DFT results

compound; space group; case; method; remark; result
cubic SnAu2; Fm-3m; -; OFR2; -; formation enthalpy 0.01 eV atom⁻¹
Ag2MgSiO4; I-4; at 2 GPa; optB88-vdW; -; effective mass of electrons 0.38 mₑ
monoclinic Bi2Sn2InTl; Pc; -; PBEsol; -; cell volume per atom 28.3 Å^3/atom
orthorhombic ordered Ga0.75Al0.25P0.25As0.75; Pmm2; +3% [100] uniaxial strain; GFN1-xTB (tight binding); -; "E(ε) − E(0) 4.919 meV atom⁻¹; uniaxial normal stress (compression negative) 2.274 GPa"
trigonal Zn2LaSrSi2; P-3m1; -; r2SCAN; -; cell volume per atom 23.2 Å^3/atom
orthorhombic GaSnBr5; Immm; -; r2SCAN; -; cell volume per atom 33.4 Å^3/atom
tetragonal ordered Hf0.5Ti0.5Tl2Al3; I-42m; -; rev-vdW-DF2; -; calculated band gap 0.00 eV
orthorhombic InAu6Cu2; Immm; -; SOGGA11; doubtful: it relaxed to a cell whose proportions differ from the given one's by over 8%; N(E) within ~0.2 eV of E_F 0.318 states/eV per atom